Calculated properties

Crystal & System & Method & Remark & Result \\
\hline
near-interface N vacancy in Al₂O₃/GaN(0001) & depth 4.1 Å in GaN, interface 1 = Ga-polar (0001) GaN meeting Al₂O₃, 4 Ga nearest neighbours & HSE & one site in one model; a metastable level; this method missed its lab check & vertical level above valence band of GaN (charge +2 to +1) 1.41 eV; relaxation energy after the vertical transition (charge +2 to +1) 0.96 eV; vertical level above valence band of GaN (charge +1 to +2) -0.43 eV; relaxation energy after the vertical transition (charge +1 to +2) 0.88 eV; mass-weighted displacement ΔQ between the charge states (+2/+1) 3.8 amu^½ Å \\
H interstitial near the interface of fully strained Al₀.₂₅Ga₀.₇₅N on GaN(0001) & 0.1 Å into the Al0.25Ga0.75N from interface 2, the N face, (000-1), of GaN against Al0.25Ga0.75N, bonded to 1 Ga + 1 N at charge +1, bonded to 1 Al + 2 Ga at charge -1 & HSE & one site in one model; a metastable level; this method missed its lab check & vertical level above valence band of GaN (charge 0 to -1) 3.04 eV; relaxation energy after the vertical transition (charge 0 to -1) 1.14 eV; vertical level above valence band of GaN (charge -1 to 0) 0.94 eV; relaxation energy after the vertical transition (charge -1 to 0) 0.96 eV; mass-weighted displacement ΔQ between the charge states (0/-1) 2.0 amu^½ Å \\
•Ga≡N3 defect near the interface of Si₃N₄ on polar-face GaN & 0.6 Å from the Si₃N₄/Ga-face GaN(0001) interface (interface 1), on the GaN side & HSE & one site in one model; this method failed its lab check on Si and SiC & vertical level above valence band of GaN (charge 0 to -1) 3.80 eV; relaxation energy after the vertical transition (charge 0 to -1) 0.69 eV; vertical level above valence band of GaN (charge -1 to 0) 2.24 eV; relaxation energy after the vertical transition (charge -1 to 0) 0.87 eV; mass-weighted displacement ΔQ between the charge states (0/-1) 2.8 amu^½ Å \\
an O vacancy near the interface of SiO2 on the polar faces of GaN & 3.6 Å into the amorphous SiO2 from interface 1, the Ga face, (0001), of GaN against SiO2, at a site bonded to 2 Si & HSE & one site in one model; a metastable level; a nearby site is lower; a lower state of another sort isn't counted; not converged with the cell's size; this method missed its lab check; includes rebonding & vertical level above valence band of GaN (charge +1 to +2) 0.25 eV; relaxation energy after the vertical transition (charge +1 to +2) 2.35 eV; mass-weighted displacement ΔQ between the charge states (+2/+1) 12.7 amu^½ Å \\